Computed values

| Crystal | Symmetry | Method | Result |
|---|---|---|---|
| monoclinic ordered Rb0.5K1.5MgSn | Pm | r²SCAN | valence-band separation Ev1 − Ev2 0.26 eV |
| orthorhombic AgYBaTeSe2 | Cmcm | r2SCAN+rVV10 | linear pressure coefficient of Eg -4.4 meV/GPa; calculated volumetric deformation potential of the energy gap 0.18 eV; calculated direct band gap deformation potential ∂Eg,dir/∂ln V -0.50 eV; bulk modulus (K) 40.3 GPa |
| tetragonal Pd3Ca2P4 | I4/mmm | r²SCAN | unscreened intraband plasma energy 4.05 eV; minimum unscreened ħω_p over polarizations 1.55 eV; energy of the lowest plasmon mode 16.35 eV; Q_LSP (−ε′/ε″) at 633 nm 0.63; solar-weighted absorptance of an optically thick sample 41 %; luminous transmittance of a 10 nm thick film 42 % |
| tetragonal Bi3Rh4Sr2Sb | P-4m2 | r²SCAN | ΔHf -0.5 eV per atom |